Computed values

Sn<sub>2</sub>CuRh<sub>2</sub>Zr<sub>2</sub>Li (R3m), temperature: 600, bands: hse06, carriers: holes, doping: 19 by perturbation theory (r²SCAN) -> electronic permittivity, as AMSET was given it 22.8
pyrite-type MgTe<sub>2</sub>, temperature: 600, bands: hse06, carriers: holes, doping: 19 by perturbation theory (r²SCAN) -> electronic permittivity, as AMSET was given it 8.8
CuGa3P2Se2 (P-4m2) by perturbation theory (r²SCAN) -> electronic permittivity, as AMSET was given it 9.4
K3AuO (Pm-3m), temperature: 900, bands: hse06, carriers: holes, doping: 19 by perturbation theory (r²SCAN) -> electronic permittivity, as AMSET was given it 4.3